First-principles data

According to DFT (PBEsol), the point defect Hf(Zr) in β-zirconium monosilicide (space group No. 63) (1 in 12) has a substitution energy E_sub of 0.3 eV.

At the DFT (r2SCAN) level, Ru substituting for Sn in kesterite Cu2ZnSnSe4 (space group I-4) (1 in 4) shows a substitution energy E_sub of 1.5 eV.

According to r²SCAN+D3(BJ)-ATM, the point defect F(O) (site 2 of 2) in TaV₂MoO₆ (space group No. 1) (1 in 18) (remark: doubtful: it includes the strain energy of another functional's geometry) has a substitution energy E_sub of 1.4 eV.

At the hybrid DFT (HSE06) level, the point defect Cl(Se) in MgAl₂Se₄ (space group No. 121) (1 in 20) (remark: doubtful: this method may have relaxed the cell to another structure than the given one) shows a substitution energy E_sub of 1.4 eV.

At the r²SCAN+rVV10 level, the point defect Si(Al) (site 2 of 3) in La₂PtPd₃Al₄ (space group No. 115) (1 in 16) shows a substitution energy E_sub of -0.1 eV.

At the r²SCAN+D3(BJ) level, Zr substituting for Ag in delafossite AgInO2 (space group R-3m) (1 in 16) (remark: doubtful: it includes the strain energy of another functional's geometry) shows a substitution energy E_sub of -1.6 eV.

At the r²SCAN-L level, the point defect Fe(Co) (next to 2 Co, 4 Cr and 6 Hf) in HfCrCo (space group No. 38) (1 in 12) (remark: doubtful: it includes the strain energy of another functional's geometry) shows a substitution energy E_sub of 0.2 eV.

At the optB88-vdW level, Pb substituting for Sn in WSnS2Se2 (space group P-6m2) (1 in 4) shows a substitution energy E_sub of 0.3 eV.

At the hybrid DFT (HSE06) level, Au substituting for Fe in rhombohedral BiFeO3 (space group R3c) (1 in 8) shows a substitution energy E_sub of 6.3 eV.

At the DFT (r2SCAN) level, the point defect Zn(Al) (site 1 of 5) in InGa₂Al₅As₈ (space group No. 8) (1 in 10) shows a substitution energy E_sub of 1.3 eV.

At the DFT (PBEsol) level, the point defect Ga(Si) in chalcopyrite CdSiSb₂ (1 in 8) (remark: doubtful) shows a substitution energy E_sub of -0.3 eV.

According to DFT (PBEsol), the point defect N(C) (6-fold site) in chrome carbide (space group No. 63) (1 in 12) has a substitution energy E_sub of -1.1 eV.

According to DFT (PBEsol), the point defect Mn(Ta) in tantalum disilicide (space group No. 153) (1 in 9) has a substitution energy E_sub of 1.1 eV.

At the DFT (r2SCAN) level, the point defect Au(Ni) in ScNi₂Al₃ (space group No. 194) (1 in 16) (remark: doubtful) shows a substitution energy E_sub of 0.5 eV.

According to r²SCAN+SOC, the point defect In(Hg) in Cu₂HgSnSTe₃ (space group No. 8) (1 in 4) (remark: doubtful: it includes the strain energy of another functional's geometry) has a substitution energy E_sub of -0.2 eV.

At the hybrid DFT (HSE06) level, the point defect Si(Bi) (next to 6 Cu) in AuCu₅Sn₄Bi₂ (space group No. 156) (1 in 6) shows a substitution energy E_sub of 0.6 eV.

At the r²SCAN+SOC level, the point defect Al(Zn) in Ca₃Ni₂Zn₂Sb₄ (space group No. 164) (1 in 6) (remark: doubtful: it includes the strain energy of another functional's geometry) shows a substitution energy E_sub of -0.2 eV.

At the DFT (PBEsol) level, the point defect Zn(Ti) (3-fold site) in Ti₈C₅ (space group No. 166) (1 in 16) shows a substitution energy E_sub of 2.1 eV.

According to GAM, the point defect In(Hg) (site 1 of 3) in Hg₅Zn₂Te₇ (space group No. 22) (1 in 10) (remark: doubtful) has a substitution energy E_sub of -0.2 eV.

According to MACE-MPA-0 (machine-learned potential), the point defect Ba(Sr) in SrCaAu₂Sn₂ (space group No. 164) (1 in 6) has a substitution energy E_sub of 0.0 eV.

At the r²SCAN+rVV10+SOC level, the point defect Al(Sn) in Sn₂Ge₃Si₃ (space group No. 38) (1 in 8) shows a substitution energy E_sub of 0.1 eV.

According to GAM, Ag substituting for In (site 2 of 2) in InSb-IV (space group Cmcm) (1 in 12) (remark: doubtful: it includes the strain energy of another functional's geometry) has a substitution energy E_sub of 0.4 eV.

At the mBEEF level, Sn substituting for Pt in Pt (space group Fm-3m) (1 in 27) (remark: doubtful) shows a substitution energy E_sub of -1.5 eV.

At the DFT (PBEsol) level, the point defect Pb(Ge) in BaPdGeSi₂ (space group No. 107) (1 in 5) shows a substitution energy E_sub of 0.7 eV.